crystal & space group & case & method & remark & isotropic ⁷³Ge hyperfine constant [MHz] & uniaxial part (A∥ − A_iso)/2 of the Ge-73 hyperfine tensor [MHz] \\
\hline
diamond-cubic germanium & #227 & vanadium at a substitutional site, at the measured lattice, charge -1, spin 1, about Td symmetry, nucleus: Ge with 4 Ge at 2.44 to 2.45 Å, 4.02 Å from the atom with the most spin, mean of 12 alike & r2SCAN on HSE06 geometries & the isotropic part lacks core polarization & -4.31 & -0.07 \\
α-quartz germanium oxide & #152 & P-Al pair (P_Ge–Al_Ge), charge +1, spin 1/2, about C1 symmetry, nucleus: Ge with 4 O at 1.72 to 1.75 Å, 3.48 Å from the atom with the most spin & PBEsol on HSE06 geometries & HSE06, which gave the structure, may spread the hole too far; the isotropic part lacks core polarization & 2.74 & -0.07 \\